## amorphous InGaZnO4 cooled from the melt at 3 K/ps, Zn atom (bonded to 4 O; 1.79 Å from the defect) at an O vacancy (charge +2; the missing O was bonded to 1 In, 1 Ga and 2 Zn; nearest metals Zn at 1.8 Å, Zn at 1.8 Å, Ga at 2.7 Å, In at 3.0 Å and Zn at 3.0 Å)
LAK on r²SCAN geometries results
remark: such values missed their lab check; a learned potential made the glass; includes a lasting rearrangement of the glass
QCC C_Q for Zn-67: -20.5 MHz